Computed values

[DFT (r2SCAN)] orthorhombic V2Mn3Al intermetallic in Cmmm, no. 65, under uniaxial strain of -0.8% in the [100] direction (remark: doubtful; without LO-TO splitting): highest optical phonon frequency at Γ = 369 cm-1
[DFT (r2SCAN)] monoclinic ordered Ge0.5Si1.5C3 in Cm, no. 8: N(E) within ~0.2 eV of EF = 0.142 states/eV per atom
[MACE-MPA-0 (machine-learned potential)] Na2TaBiO6 in R3, +0.8% biaxial strain in the (10-10) plane: mean atomic volume = 13.2 A^3/atom
[hybrid DFT (HSE06)] rhombohedral Ba2LaBiO6 (barium lanthanum bismuth oxide) in R-3, no. 148: mean atomic volume = 16.9 A^3/atom
[DFT (PBEsol)] ScAu5 in F-43m: Poisson's ratio (Hill) = 0.380, longitudinal wave speed cL in a polycrystal = 3.606 km/s, transverse acoustic velocity vT in polycrystalline form = 1.586 km/s, Debye temperature derived from elastic moduli = 202.2 K
[DFT (LDA)] Cu2Al2SeSTe2 in C2: calculated band-gap energy = 0.73 eV
[PBEsol+D3(BJ)] monoclinic InGa2BSb3P in Cm, no. 8, +2% equibiaxial strain in (010): calculated band-gap energy = 0.00 eV
[PBEsol+SOC] tetragonal GdIr2Ga2 intermetallic in I4/mmm, no. 139, under uniaxial strain of -2% in the [001] direction: calculated band-gap energy = 0.00 eV
[hybrid DFT (HSE06)] rhombohedral Ta2WAl3 intermetallic in R-3m, no. 166, same cell size and shape as Hf2WAl3: calculated band-gap energy = 0.00 eV
[hybrid DFT (HSE06)] rhombohedral ordered In0.2Ga0.8P0.8Sb0.2 in R3m, no. 160, +6.75% shear, axes [11-20] and [1-100]: calculated Eg^dir = 0.263 eV, elastic strain energy = 16.28 meV per atom, σ_shear = 3.373 GPa
[r²SCAN+D3(BJ)] monoclinic MgLa2TiO6 (magnesium lanthanum titanium oxide) in C2/m, no. 12, under uniaxial strain of +2.4% in the [001] direction: static relative permittivity = 35.1; vs observed: unstrained MgLa2TiO6 (P21/c): static permittivity = 29 (ceramic, microwave frequency)
[DFT (PBEsol)] rhombohedral Zr2Au3In2 intermetallic in R-3m, no. 166: compression modulus = 113 GPa